DFT results

At the the filling of voids (r2SCAN) level, zircon-type yttrium orthovanadate (element: Li) shows a Li atoms taken up per formula unit of 1.

According to DFT (PBEsol), the point defect F_i in BaNb7O9 in P4/mmm has a binding energy of one added F atom of 1.44 eV, a volume that one added F atom takes up of 3.1 Å³ and a change of the cell's net moment with one F atom added of 0.00 μB.